We ran DFT (r2SCAN) on substitutional Si (Si_Re) in Re (P6_3/mmc, #194) (remark: not checked against measurements) and found that its dissolution energy of Si, referenced to bulk Si is -0.08 eV.
When a Si dangling bond (backed by three Si, a model of the Pb1 centre) near the interface of SiO2 on Si(001) under 1.5% biaxial tension (1.1 Å into the Si from interface 1) is calculated with DFT (r2SCAN) (remark: one site in one model; one charge is only metastable; the same calculation in HSE06 failed its lab check), the +1/0 CTL with respect to the VBM of Si is -0.23 eV and the 0/-1 CTL with respect to the VBM of Si is 0.77 eV.
We ran CCSD(T)//ωB97X-D3(BJ) on the reaction SnOCl(g) + e⁻ → SnCl(g) + O⁻(g) (remark: not checked against measurements) and found that its thermochemical onset at 0 K is 1.95 eV.
When the B interstitial (B_i) in zinc-blende SiGe (an ordered alloy, net spin 1 μB at charge 0 and 0 μB at charge -1, in a metastable form at charge 0) is calculated with HISS (remark: one charge is never the lowest (negative U); such barriers missed their lab check, and real ones can be far lower), the Marcus barrier for conduction-band electron capture by the 0 charge state is 0.07 eV and the hole capture barrier from Marcus theory (initial charge state -1) is 0.11 eV.
We ran r²SCAN-D4/SMD//B3LYP-D4 on aqueous-phase acidic hydrolysis of the silicon–nitrogen bond by H3O⁺ in silicon nitride modeled as the Si(NH2)2(OH)-NHSiH3 cluster (no further explicit waters, etchant at 1 mol/L, associative path) (remark: this method missed its lab check; probably overstates the barrier, as another protonated group would leave first; with so few waters the separated reactants lie too high, so the etchant seems too reactive; ωB97M-V's Si-N barriers are far below those from measured etch rates) and found that its Gibbs energy of activation at 25 °C taken as the largest increase from the reactants or any preceding minimum is 112.7 kJ mol⁻¹ and its log10 of the pseudo-first-order Eyring rate constant per bond in s⁻¹ at 25 °C and 1 mol/L etchant is -6.9.
When OH⁻ attack on a B(OH)2-NHSiH3 cluster representing SiBN with B–N bond rupture in aqueous medium (3 further explicit waters, etchant at 1 mol/L, associative path) is calculated with ωB97M-V/SMD//B3LYP-D4 (remark: this method missed its lab check), the relative electronic energy of the product complex (separated reactants set to zero) is -76.2 kJ mol⁻¹.
We ran RPBE ΔSCF on r²SCAN+rVV10 geometries on a surface Ru atom (bonded to 9 Ru, and to Sn of the adsorbate; 1.2 Å below the adsorbate-free surface's top heavy atom) beside intact adsorbed Sn(NMe2)4 on Ru(0001), with a quarter layer of O in hcp hollows (2×2) (coverage 0.99 per nm²) (remark: its lab check passed, but had no case like this; at best metastable, as a reacted form is lower; a bond of the surface opens) and found that its Ru 3d5/2 XPS peak position on a Fermi-referenced binding-energy scale calibrated with one measured line is 279.71 eV and its Ru 3d5/2 BE shift from the substrate signal is -0.28 eV.
When Lu2ReC2 (Pnma, #62) (r2SCAN structure, axes b < a < c) is calculated with hybrid DFT (HSE06), the Fermi velocity averaged over the Fermi surface is 5.14 ×10⁵ m/s.
When Al-terminated θ-CuAl2(110) under a thin melt-quenched SiO2 layer (layer of 39 atoms per nm², mean of 2 samples, cut with its top layer 1.35 Å above the next (Al) layer, termination variant 1, 163 Å² surface cell) is calculated with DFT (r2SCAN) (remark: not checked against measurements; a learned potential made the layer), the fraction of reflected electrons with conserved in-plane wavevector is 0.35 and the electron interband reflection coefficient is 0.45.
We ran DFT (r2SCAN) on Mo→Al substitution (Mo in place of Al) at the Σ3 (112)[1-10] symmetric tilt GB in CsCl-structure NiAl (substituting on the most compressed Al site, one solute atom per 0.80 nm²) (remark: not checked against measurements) and found that its E_seg relative to a substitutional site in bulk NiAl (negative if bound) is -0.09 eV.
We ran r²SCAN + harmonic transition-state theory on a regular Zr-O bond near the interface of amorphous ZrO2 on amorphous SiO2 (2.1 Å into the amorphous ZrO2 from interface 1, total charge 0, reaction: Zr-O + H2O → Zr-OH + H-O) (remark: one path at one site in one model; the bonds that change differ from those named; an end point may not be fully relaxed; may include a change elsewhere in the stack; more than one step, with one saddle converged; only H's modes are counted, with one too many at the saddle; no tunnelling; not checked against measurements) and found that its KIE (kH/kD) of the forward reaction at 125 °C is 1.1 and its KIE (kH/kD) of the forward reaction at 400 °C is 1.1.
When an Al-for-Si substitution next to a F-for-O substitution (Al_Si–F_O) in alpha-quartz SiO2 (charge 0) is calculated with DFT (r2SCAN), the O Bader charge averaged over 3 atoms located 2.1 Å from the center of the defect is -1.61 e, the q_Bader(Si) for one atom 2.5 Å from the defect center is 3.24 e, the q_Bader(O) for one atom 3.0 Å from the defect center is -1.60 e, the q_Bader(O) for one atom 3.3 Å from the defect center is -1.61 e, the q_Bader(Si) for one atom 3.3 Å from the defect center is 3.23 e and the q_Bader(O) for one atom 3.4 Å from the defect center is -1.61 e.
We ran DFT (r2SCAN) on an In atom (bonded to 5 O and 1 H; to 6 O without the defect; 2.02 Å from the defect) at an O vacancy holding two H (charge 0; as two H on metals; the missing O was bonded to 3 In and 1 Zn; nearest metals Zn at 1.9 Å, In at 2.1 Å, In at 2.2 Å, In at 2.7 Å and Zn at 3.2 Å) in amorphous In-Zn oxide (In:Zn = 1:1) (remark: not checked against measurements; a learned potential made the glass; with the core hole its sign may differ) and found that its In 1s XPS binding energy shift (initial-state approximation) referenced to the mean of all In sites in the defect-free film is 0.16 eV and its initial-state indium 1s core-electron binding energy minus that of the same atom without the defect is 0.12 eV.
When the reaction CHCC* → CH* + C2* on Mo/Si-terminated tetragonal MoSi2(110) is calculated with harmonic transition-state theory on rev-vdW-DF2 (remark: this method missed its lab check on barriers; the saddle has no imaginary mode on a rigid slab; a much lower path may exist), the log10 of the forward rate constant in s⁻¹ at 200 °C is -0.6, the log10 of the forward rate constant in s⁻¹ at 300 °C is 1.6, the log10 of the forward rate constant in s⁻¹ at 400 °C is 3.2 and the log₁₀(k_−1/s⁻¹), reverse step, per site with θ = 1 for each reacting adsorbate, T = 300 °C is -6.2.
We ran PBEsol ΔSCF on r²SCAN+rVV10 geometries on a C atom (bonded to 2 H, C and Al; C-C 1.54 Å, C-Al 2.02 Å) of intact adsorbed AlEt3 on amorphous Al2O3 with 7.2 OH per nm² (coverage 0.90 per nm²) (remark: not checked against measurements; one small patch, and a learned potential made the glass; the surface is metastable, as it has a lower form) and found that its C 1s chemical shift referenced to C attached to 2 H, C and Al in triethylaluminum (TEA) vapor is -1.28 eV.
We ran r²SCAN-D4//ωB97X-D3(BJ) on the gas-phase dissociation Ir(EtCp)2 → Ir(EtCp) + EtCp (remark: not checked against measurements) and found that its bond dissociation energy at 0 K is 4.41 eV.